Relaxed structures from a DFT study of Al(CH3CH(CH2)CH3)2(acac) adsorbed on Al/Cu-terminated θ-CuAl2(101)

They can include metastable forms and reference structures, such as a clean host or a free molecule. Learned potentials proposed many of the starting structures, and made any amorphous part.

A slab (Al65C13Cu32H25O2), relaxed in rev-vdW-DF2 with the first 40 atoms held:
137
Lattice="14.366 0 0 -5.9777 13.0633 0 0 0 27.5" pbc="T T F"
Al 4.841 0.175 6
Al 9.481 1.808 6
Al -0.245 3.441 6
Al 4.395 5.074 6
Al 9.035 6.707 6
Al -0.691 8.339 6
Al 3.949 9.972 6
Al 8.589 11.605 6
Cu 0.677 1.055 6.348
Cu 5.317 2.688 6.348
Cu 9.958 4.321 6.348
Cu 0.232 5.954 6.348
Cu 4.872 7.587 6.348
Cu 9.512 9.22 6.348
Cu -0.214 10.852 6.348
Cu 4.426 12.485 6.348
Al 12.49 0.901 6.696
Al 2.764 2.534 6.696
Al 7.404 4.167 6.696
Al -2.322 5.8 6.696
Al 2.318 7.433 6.696
Al 6.958 9.066 6.696
Al -2.768 10.699 6.696
Al 1.872 12.332 6.696
Al 7.045 1.556 7.896
Al 11.685 3.189 7.896
Al 1.959 4.822 7.896
Al 6.599 6.455 7.896
Al -3.127 8.088 7.896
Al 1.513 9.721 7.896
Al 6.153 11.353 7.896
Al -3.573 12.986 7.896
Cu 4.492 1.402 8.244
Cu 9.132 3.035 8.244
Cu -0.594 4.668 8.244
Cu 4.046 6.301 8.244
Cu 8.686 7.934 8.244
Cu -1.04 9.567 8.244
Cu 3.6 11.2 8.244
Cu 8.24 12.833 8.244
Al 10.027 0.652 8.586
Al 0.312 2.275 8.585
Al 4.926 3.921 8.596
Al 9.594 5.544 8.585
Al -0.117 7.165 8.632
Al 4.515 8.824 8.574
Al 9.14 10.449 8.584
Al -0.585 12.067 8.589
Al 7.367 4.136 9.739
Al 2.347 7.405 9.737
Al 6.935 9.023 9.742
Al 12.463 0.849 9.762
Al 2.733 2.503 9.817
Al -2.348 5.745 9.77
Al -2.786 10.64 9.766
Al 1.846 12.309 9.753
Cu 3.635 0.099 10.131
Cu 8.243 1.744 10.133
Cu -1.466 3.362 10.145
Cu 7.83 6.63 10.134
Cu -1.897 8.255 10.148
Cu 2.746 9.923 10.144
Cu 7.371 11.527 10.146
Cu 3.23 4.986 10.251
Al 10.351 3.163 10.508
Al 0.632 4.773 10.514
Al 9.919 8.052 10.505
Al 0.171 9.737 10.483
Al 4.819 11.348 10.518
Al -4.895 12.902 10.467
Al 5.611 1.708 10.637
Al 5.27 6.386 10.597
Al 0.205 2.155 11.577
Al 4.457 8.757 11.614
Al -0.663 12.062 11.641
Al 9.932 0.6 11.668
Al 9.535 5.487 11.655
Al -0.217 7.135 11.679
Al 9.055 10.361 11.668
Cu 7.395 0.4 12.023
Cu 12.049 1.981 12.036
Cu -2.735 6.873 12.045
Cu 1.858 8.557 11.956
Cu 6.536 10.166 12.031
Cu -3.189 11.735 12.028
Cu 2.268 3.584 12.09
Cu 7.046 5.289 12.054
Al 4.889 3.961 12.152
Al 2.66 1.127 12.308
Al 7.553 2.918 12.295
Al 2.296 6.169 12.311
Al 7.058 7.796 12.318
Al 1.854 11.07 12.327
Al 12.054 4.482 12.362
Al -2.77 9.36 12.364
Al 6.503 12.662 12.363
C 2.71 4.254 13.985
O 2.701 5.762 14.016
H 4.905 7.803 14.004
H 3.443 8.811 14.121
H 4.247 2.701 14.207
C 4.123 3.794 14.262
H 0.672 4.098 14.74
C 4.215 8.291 14.731
H 5.53 9.998 14.826
H 1.118 8.587 14.925
H 1.671 2.643 14.971
C 1.685 3.744 14.985
H 6.362 2.739 15.221
C 4.939 4.376 15.264
H 7.067 4.373 15.41
H -0.59 8.668 15.404
Al 3.33 6.698 15.514
C 4.998 9.33 15.54
H 0.278 6.332 15.584
C 6.219 3.723 15.684
H 3.314 10.709 15.725
H 6.738 8.037 15.817
C 0.426 8.459 15.776
O 4.674 5.495 15.851
H 1.93 4.064 16.015
C 0.517 7.057 16.388
C 6.064 8.67 16.417
C 4.061 10.214 16.367
H 0.679 9.228 16.526
H 6.225 3.623 16.78
C 1.938 6.758 16.915
H 6.677 9.424 16.935
H 4.623 10.997 16.9
H -1.558 7.071 17.091
H 3.515 9.619 17.116
H 5.602 8.025 17.184
H 1.927 5.802 17.472
C -0.543 6.887 17.481
H 2.198 7.526 17.671
H -0.518 5.872 17.903
H -0.362 7.597 18.305

A slab (Al65C13Cu32H25O2), relaxed in rev-vdW-DF2 with the first 40 atoms held:
137
Lattice="14.366 0 0 -5.9777 13.0633 0 0 0 27.5" pbc="T T F"
Al 4.841 0.175 6
Al 9.481 1.808 6
Al -0.245 3.441 6
Al 4.395 5.074 6
Al 9.035 6.707 6
Al -0.691 8.339 6
Al 3.949 9.972 6
Al 8.589 11.605 6
Cu 0.677 1.055 6.348
Cu 5.317 2.688 6.348
Cu 9.958 4.321 6.348
Cu 0.232 5.954 6.348
Cu 4.872 7.587 6.348
Cu 9.512 9.22 6.348
Cu -0.214 10.852 6.348
Cu 4.426 12.485 6.348
Al 12.49 0.901 6.696
Al 2.764 2.534 6.696
Al 7.404 4.167 6.696
Al -2.322 5.8 6.696
Al 2.318 7.433 6.696
Al 6.958 9.066 6.696
Al -2.768 10.699 6.696
Al 1.872 12.332 6.696
Al 7.045 1.556 7.896
Al 11.685 3.189 7.896
Al 1.959 4.822 7.896
Al 6.599 6.455 7.896
Al -3.127 8.088 7.896
Al 1.513 9.721 7.896
Al 6.153 11.353 7.896
Al -3.573 12.986 7.896
Cu 4.492 1.402 8.244
Cu 9.132 3.035 8.244
Cu -0.594 4.668 8.244
Cu 4.046 6.301 8.244
Cu 8.686 7.934 8.244
Cu -1.04 9.567 8.244
Cu 3.6 11.2 8.244
Cu 8.24 12.833 8.244
Al 10.049 0.636 8.585
Al 0.315 2.283 8.585
Al 4.967 3.917 8.608
Al 9.58 5.555 8.584
Al -0.164 7.165 8.592
Al 4.511 8.808 8.585
Al 9.161 10.457 8.576
Al -0.593 12.076 8.586
Al 2.752 2.491 9.74
Al 2.262 7.383 9.712
Al 6.96 9.035 9.732
Al 1.846 12.281 9.742
Al 12.481 0.849 9.77
Al 7.395 4.135 9.815
Al -2.347 5.749 9.758
Al -2.787 10.641 9.772
Cu 3.629 0.091 10.149
Cu 8.286 1.71 10.116
Cu -1.44 3.359 10.14
Cu 2.73 9.903 10.128
Cu 7.392 11.526 10.145
Cu 3.209 5.032 10.217
Cu 7.834 6.662 10.235
Cu -1.895 8.255 10.153
Al 5.74 1.475 10.49
Al 10.381 3.13 10.512
Al 0.654 4.833 10.541
Al 5.336 6.376 10.482
Al 9.927 8.079 10.522
Al 0.18 9.672 10.505
Al 4.833 11.35 10.498
Al -4.901 12.952 10.524
Al 4.432 8.765 11.516
Al 0.253 2.234 11.65
Al 4.914 3.78 11.62
Al 9.604 5.476 11.566
Al 9.967 0.585 11.674
Al -0.14 7.1 11.693
Al 9.058 10.375 11.695
Al -0.661 11.993 11.652
Cu 7.442 0.317 12.026
Cu 12.093 1.973 12.037
Cu 2.366 3.621 11.995
Cu -2.694 6.88 12.047
Cu 1.904 8.491 11.981
Cu 6.541 10.131 11.991
Cu -3.19 11.775 12.044
Cu 7.061 5.236 12.138
Al 2.768 1.222 12.334
Al 7.458 2.786 12.285
Al 12.121 4.49 12.343
Al 1.852 11.003 12.31
Al -2.755 9.386 12.355
Al 6.522 12.636 12.36
Al 2.971 6.349 12.491
Al 6.776 7.757 12.503
H 3.913 9.495 13.794
C 6.768 5.79 14.121
O 3.808 6.26 14.193
O 6.331 7.22 14.21
H 8.859 6.299 14.463
H 2.535 3.899 14.556
C 5.717 4.864 14.573
C 4.371 5.025 14.6
H 1.535 8.719 14.845
H 6.088 3.904 14.946
H 8.436 4.62 14.86
C 8.073 5.658 14.893
C 4.213 9.443 14.862
H 5.101 10.102 14.921
H 2.672 10.932 15.122
C 3.393 4.093 15.226
Al 4.792 7.58 15.228
H 3.86 3.13 15.471
C 3.054 10.051 15.683
C 1.879 9.079 15.83
H 7.94 5.949 15.949
H 2.982 4.539 16.149
H 1.022 9.557 16.33
H 2.164 8.197 16.43
H 7.131 8.533 16.631
H 4.326 11.316 16.925
C 3.516 10.579 17.043
C 4.832 6.964 17.116
H 4.411 5.948 17.22
H 6.814 6.218 17.514
H 4.11 7.621 17.641
H 2.686 11.066 17.577
C 6.889 8.355 17.692
H 3.893 9.767 17.683
C 6.16 7.023 17.895
H 6.267 9.196 18.039
H 7.835 8.387 18.255
C 5.946 6.754 19.388
H 5.444 5.788 19.549
H 5.31 7.538 19.832
H 6.899 6.74 19.941

A slab (Al65C13Cu32H25O2), relaxed in rev-vdW-DF2 with the first 40 atoms held:
137
Lattice="14.366 0 0 -5.9777 13.0633 0 0 0 27.5" pbc="T T F"
Al 4.841 0.175 6
Al 9.481 1.808 6
Al -0.245 3.441 6
Al 4.395 5.074 6
Al 9.035 6.707 6
Al -0.691 8.339 6
Al 3.949 9.972 6
Al 8.589 11.605 6
Cu 0.677 1.055 6.348
Cu 5.317 2.688 6.348
Cu 9.958 4.321 6.348
Cu 0.232 5.954 6.348
Cu 4.872 7.587 6.348
Cu 9.512 9.22 6.348
Cu -0.214 10.852 6.348
Cu 4.426 12.485 6.348
Al 12.49 0.901 6.696
Al 2.764 2.534 6.696
Al 7.404 4.167 6.696
Al -2.322 5.8 6.696
Al 2.318 7.433 6.696
Al 6.958 9.066 6.696
Al -2.768 10.699 6.696
Al 1.872 12.332 6.696
Al 7.045 1.556 7.896
Al 11.685 3.189 7.896
Al 1.959 4.822 7.896
Al 6.599 6.455 7.896
Al -3.127 8.088 7.896
Al 1.513 9.721 7.896
Al 6.153 11.353 7.896
Al -3.573 12.986 7.896
Cu 4.492 1.402 8.244
Cu 9.132 3.035 8.244
Cu -0.594 4.668 8.244
Cu 4.046 6.301 8.244
Cu 8.686 7.934 8.244
Cu -1.04 9.567 8.244
Cu 3.6 11.2 8.244
Cu 8.24 12.833 8.244
Al 10.056 0.652 8.582
Al 0.302 2.273 8.597
Al 4.954 3.913 8.591
Al 9.579 5.547 8.574
Al -0.162 7.188 8.583
Al 4.483 8.822 8.608
Al 9.121 10.427 8.597
Al -0.565 12.087 8.579
Al 2.751 2.496 9.725
Al -2.349 5.738 9.735
Al 2.289 7.369 9.718
Al -2.806 10.66 9.715
Al 1.862 12.325 9.727
Al 12.472 0.839 9.774
Al 7.385 4.123 9.767
Al 6.93 9.014 9.767
Cu 3.665 0.07 10.133
Cu 8.283 1.752 10.126
Cu -1.454 3.346 10.148
Cu 3.188 4.996 10.144
Cu 7.819 6.628 10.147
Cu -1.901 8.302 10.207
Cu 2.702 9.93 10.209
Cu 7.388 11.52 10.156
Al 5.712 1.523 10.512
Al 10.36 3.151 10.514
Al 0.649 4.73 10.499
Al 5.256 6.438 10.525
Al 9.913 8.075 10.531
Al 4.835 11.333 10.512
Al -4.89 12.945 10.51
Al 0.06 9.882 10.577
Al -0.185 7.075 11.531
Al 9.943 0.575 11.671
Al 0.255 2.19 11.67
Al 4.866 3.854 11.668
Al 9.497 5.474 11.658
Al 4.438 8.766 11.66
Al 9.114 10.359 11.668
Cu 7.42 0.406 11.962
Cu 12.075 1.969 12.041
Cu 2.351 3.598 12.028
Cu 6.971 5.251 12.038
Cu -2.751 6.851 11.97
Cu 1.893 8.453 11.953
Cu 6.554 10.147 12.046
Cu -3.192 11.761 11.97
Al 2.908 1.25 12.246
Al 12.018 4.467 12.34
Al 2.312 6.087 12.338
Al 1.79 11.073 12.322
Al -0.726 12.147 12.327
Al 7.411 2.864 12.364
Al 6.978 7.757 12.352
Al 6.511 12.644 12.358
Al -2.543 9.442 12.476
O -0.441 11.676 14.146
O -1.855 9.432 14.248
C 0.812 10.881 14.208
H -4.112 11.909 14.349
H -1.433 6.788 14.392
C -0.629 8.778 14.538
C 0.541 9.459 14.512
H 3.001 1.007 14.604
H 0.508 0.9 14.796
H 1.422 8.89 14.828
H 1.955 12.578 14.927
C -0.799 7.395 15.06
H 0.171 6.893 15.182
C 1.752 11.536 15.219
H 2.714 10.997 15.255
Al -1.802 11.056 15.284
C -3.502 12.086 15.256
C 2.54 0.538 15.51
C 1.146 1.149 15.66
H 1.188 2.247 15.747
H -1.31 7.428 16.038
H -4.092 11.625 16.076
H 1.318 11.53 16.232
H 4.482 0.606 16.529
H 0.65 0.752 16.561
C 3.44 0.932 16.683
H 3.453 2.024 16.82
H -3.528 9.156 16.79
C -1.188 10.647 17.129
H -0.484 9.794 17.166
H -0.597 11.517 17.478
H 3.082 0.479 17.622
C -3.108 9.125 17.809
H -2.455 8.238 17.872
C -2.317 10.392 18.148
H -3.023 11.243 18.112
H -3.942 8.97 18.51
C -1.778 10.309 19.58
H -1.067 9.473 19.675
H -1.246 11.232 19.857
H -2.586 10.149 20.312

A slab (Al65C13Cu32H25O2), relaxed in rev-vdW-DF2 with the first 40 atoms held:
137
Lattice="14.366 0 0 -5.9777 13.0633 0 0 0 27.5" pbc="T T F"
Al 4.841 0.175 6
Al 9.481 1.808 6
Al -0.245 3.441 6
Al 4.395 5.074 6
Al 9.035 6.707 6
Al -0.691 8.339 6
Al 3.949 9.972 6
Al 8.589 11.605 6
Cu 0.677 1.055 6.348
Cu 5.317 2.688 6.348
Cu 9.958 4.321 6.348
Cu 0.232 5.954 6.348
Cu 4.872 7.587 6.348
Cu 9.512 9.22 6.348
Cu -0.214 10.852 6.348
Cu 4.426 12.485 6.348
Al 12.49 0.901 6.696
Al 2.764 2.534 6.696
Al 7.404 4.167 6.696
Al -2.322 5.8 6.696
Al 2.318 7.433 6.696
Al 6.958 9.066 6.696
Al -2.768 10.699 6.696
Al 1.872 12.332 6.696
Al 7.045 1.556 7.896
Al 11.685 3.189 7.896
Al 1.959 4.822 7.896
Al 6.599 6.455 7.896
Al -3.127 8.088 7.896
Al 1.513 9.721 7.896
Al 6.153 11.353 7.896
Al -3.573 12.986 7.896
Cu 4.492 1.402 8.244
Cu 9.132 3.035 8.244
Cu -0.594 4.668 8.244
Cu 4.046 6.301 8.244
Cu 8.686 7.934 8.244
Cu -1.04 9.567 8.244
Cu 3.6 11.2 8.244
Cu 8.24 12.833 8.244
Al 10.012 0.655 8.597
Al 0.315 2.277 8.585
Al 4.968 3.899 8.631
Al 9.6 5.558 8.575
Al -0.139 7.184 8.584
Al 4.501 8.802 8.589
Al 9.135 10.449 8.586
Al -0.579 12.072 8.585
Al 12.453 0.87 9.739
Al 7.43 4.138 9.738
Al -2.345 5.758 9.74
Al 2.739 2.479 9.77
Al 2.3 7.374 9.767
Al 6.932 9.041 9.754
Al -2.795 10.646 9.761
Al 1.842 12.302 9.819
Cu 3.62 0.096 10.144
Cu -1.45 3.363 10.133
Cu 3.19 4.989 10.149
Cu 7.833 6.655 10.144
Cu -1.909 8.261 10.146
Cu 2.744 9.897 10.132
Cu 7.352 11.541 10.132
Cu 8.316 1.72 10.252
Al 5.718 1.51 10.515
Al 0.64 4.786 10.505
Al 5.259 6.468 10.485
Al 9.905 8.08 10.518
Al 0.19 9.637 10.467
Al -4.907 12.96 10.508
Al 10.356 3.121 10.598
Al 4.721 11.503 10.636
Al 9.541 5.49 11.621
Al 4.425 8.794 11.64
Al -0.688 11.954 11.578
Al 0.256 2.221 11.656
Al 4.873 3.87 11.681
Al -0.225 7.095 11.669
Al 9.041 10.396 11.668
Cu 2.353 3.608 12.045
Cu 6.949 5.29 11.96
Cu -2.744 6.9 12.031
Cu 1.897 8.469 12.029
Cu 6.505 10.196 12.023
Cu -3.209 11.779 12.035
Cu 7.35 0.323 12.092
Al 9.977 0.69 12.149
Cu 12.132 2.023 12.054
Al 7.395 2.906 12.319
Al 12.152 4.532 12.314
Al 6.943 7.802 12.33
Al 1.762 10.925 12.308
Al 6.665 12.715 12.294
Al 2.775 1.216 12.362
Al 2.319 6.095 12.364
Al -2.776 9.396 12.362
C 7.798 0.987 13.987
O 7.805 2.495 14.023
H 10.016 4.51 13.994
H 8.582 5.551 14.157
H 3.343 12.48 14.195
C 9.207 0.51 14.257
H 5.761 0.855 14.747
C 9.352 5.003 14.743
H 10.703 6.681 14.838
H 6.259 5.315 14.94
C 6.77 0.487 14.989
H 0.763 12.45 14.972
H 5.457 12.486 15.206
C 10.031 1.077 15.261
H 12.159 1.047 15.415
Al 8.452 3.417 15.522
H 4.571 5.457 15.468
C 10.177 6.008 15.552
C 11.302 0.404 15.678
H 5.38 3.095 15.654
H 11.899 4.678 15.755
C 5.591 5.22 15.813
H 8.524 7.413 15.812
O 9.781 2.196 15.853
H 7.021 0.802 16.019
C 5.656 3.824 16.441
C 11.253 5.31 16.386
C 9.281 6.893 16.422
H 5.889 5.99 16.544
H 11.304 0.293 16.773
C 7.079 3.493 16.941
H -2.473 6.042 16.903
H 9.872 7.656 16.953
H 3.599 3.905 17.194
H 10.8 4.656 17.151
H 8.746 6.293 17.176
H 7.057 2.535 17.494
C 4.617 3.7 17.561
H 7.368 4.252 17.695
H 4.625 2.69 17.998
H 4.838 4.416 18.37
